Compound  Space group  Case  Theory  Remark  Result
Ca3WInAs5  P1  -  r2SCAN  -  ΔE_f -0.62 eV/atom
Mn3AlAs3  Cm  -  r2SCAN+rVV10  -  maximum atomic magnetic moment μ_max 4.10 Bohr magnetons; magnetization 0.00 T; magnitude of the spin polarisation of the Fermi-level density of states 0.00 %; magnetic energy difference ΔE = E_other − E_FM (lowest-energy other order) -106 meV per magnetic atom
YCo4Ir  P-6m2  -  r2SCAN  -  maximum atomic magnetic moment μ_max 1.96 Bohr magnetons; magnetization 1.01 T; magnitude of the spin polarisation of the Fermi-level density of states 75 %; magnetic energy difference ΔE = E_other − E_FM (lowest-energy other order) 62 meV per magnetic atom
ReHfBa2N5  P2_1/c, #14  -  r2SCAN  -  volume per atom 17.4 Å^3/atom
Mn(O2)(SO4)·7H2O  P-1, #2  transition: Néel  r2SCAN+U+rVV10 fit to orders  -  Néel temperature in the mean-field approximation from a fit to the energies of magnetic configurations 218 K; Weiss constant from a fit to ordered spin states -220 K; spin-wave bandwidth (total-energy mapping method) 37 meV; magnon velocity from energy mapping 20.6 km/s
Ti3MgC2  P6_3/mmc, #194  -  r2SCAN  -  modulus of rigidity (G) 63.1 GPa; E-modulus 162 GPa
Fe3Mn5C4(010) slab  Amm2, #38  -  r2SCAN  -  electron work function 4.45 eV
Ti5BAs3  P63/mcm  -  revTPSS  -  ΔE_f -1.03 eV/atom
Al2Au2Zr  C2/m, #12  -  r2SCAN  -  magnetic moment 0.00 μB/atom
FeWB(102) slab  Pnma, #62  -  r2SCAN  -  electron work function 4.90 eV
ReMoZr2N4  Pmn2_1, #31  -  r2SCAN  -  magnetic moment 0.00 μB/atom
CaTiVCoCu  P3m1  -  r2SCAN  -  ΔE_f -0.12 eV/atom
Fe4ZrSc  F-43m, #216  -  r2SCAN  -  modulus of rigidity (G) 81 GPa; E-modulus 201 GPa
Nb5Sr7O18  P2_1/c, #14  -  PBEsol  -  ΔE_f -2.93 eV/atom
Ti2AlN3  R3m, #160  -  r2SCAN  -  crystal density 4.58 g/cm³; energy relative to the most stable decomposition products 165 meV per atom; cohesive energy 6.23 eV/atom; N(E_F) 0.29 per eV per atom
Pd7Ni2Te  C2/m, #12  -  PBEsol  the magnetic order is undecided  maximum atomic magnetic moment μ_max 0.77 Bohr magnetons; magnetization 0.17 T; magnitude of the spin polarisation of the Fermi-level density of states 29 %; magnetic energy difference ΔE = E_other − E_FM (lowest-energy other order) 0.0 meV per magnetic atom
Sb4Se5S  Pmn2_1, #31  -  r2SCAN+rVV10  -  ΔE_f -0.29 eV/atom
TiPd2O4  P2/m, #10  -  HSE06  -  magnetic moment 0.00 μB/atom
SnAg3LaO5  P2_1/c, #14  -  r2SCAN+rVV10  -  magnetic moment 0.00 μB/atom
Y6O10  C2/m, #12  -  r2SCAN  -  crystal density 5.37 g/cm³; energy relative to the most stable decomposition products 34 meV per atom; cohesive energy 6.92 eV/atom
RuCrLaSrO6  P2/c, #13  -  r2SCAN  -  volume per atom 11.9 Å^3/atom
Na2Ba2Ag2Pb3Bi2Te7  P3m1  -  r2SCANh  -  magnetic moment 0.00 μB/atom
Rb3LaF6  P21/c  (112) surface  r2SCAN  -  surface energy per unit area 0.29 J m-2
NiLi5O4  Pmmn, #59  -  r2SCAN+U  -  magnetic moment 0.00 μB/atom
La3MoS6  Pmc21  -  r2SCAN+rVV10  -  volume per atom 22.5 Å^3/atom
CuGaGeP3  P1  -  r2SCAN+rVV10  -  volume per atom 18.6 Å^3/atom
MnCH3PO3·H2O  Pnma  (100) surface  r2SCAN+rVV10  -  ionization potential 4.30 eV
ZrCr2MgTe5  P-6m2, #187  -  r2SCAN+rVV10  -  volume per atom 27.7 Å^3/atom
Au2GeMoO6  P4/nmm, #129  -  r2SCAN  -  volume per atom 15.4 Å^3/atom
ZrAu2NiO4  P4/mmm, #123  -  r2SCAN+U  -  magnetic moment 0.00 μB/atom
Zn2CaO3  Pmn2_1, #31  -  r2SCAN  -  crystal density 4.76 g/cm³; energy relative to the most stable decomposition products 52 meV per atom; cohesive energy 4.37 eV/atom
Cu5BaAs3  Cmcm, #63  -  r2SCAN  -  magnetic moment 0.00 μB/atom